First-principles data

monoclinic Sb3AsS6 in P21/m by rev-vdW-DF2 (remark: doubtful: the gap is so narrow that the bands may be inverted) => hole eff. mass (directional harmonic avg.) 0.569 m₀
C14H8S2 in P21/c by r2SCAN+D3(BJ) (remark: doubtful) => hole eff. mass (directional harmonic avg.) 2.767 m₀
monoclinic RuO4 in C2/c, +2% equibiaxial strain in (001) by r2SCAN+rVV10 (remark: doubtful) => hole eff. mass (directional harmonic avg.) 2.473 m₀
monoclinic K4CuAgSbBi in Cm, [001] axis strained by +1.5%, remaining dimensions unchanged by EV93 => hole eff. mass (directional harmonic avg.) 1.507 m₀
rhombohedral Ge4SnSe2Te3 in R-3m by DFT-r2SCAN (remark: doubtful: the gap is so narrow that the bands may be inverted) => hole eff. mass (directional harmonic avg.) 0.024 m₀
rhombohedral MgSe in R3m by DFT-r2SCAN => hole eff. mass (directional harmonic avg.) 0.611 m₀
C10H8N2S2 in P21/c, at 6 GPa by r2SCAN+rVV10 => hole eff. mass (directional harmonic avg.) 1.030 m₀
orthorhombic C5H3Br2N in Fmm2 by optB88-vdW => hole eff. mass (directional harmonic avg.) 1.272 m₀